Simulation summary

| Crystal | Symmetry | Functional | S quadrupolar coupling constant CQ (absolute value) [MHz] | Highest ν_NQR(S) [MHz] |
|---|---|---|---|---|
| C16H16CaO5S | Cmc21, no. 36 | r2SCAN+rVV10 | 34.2 | 17.6 |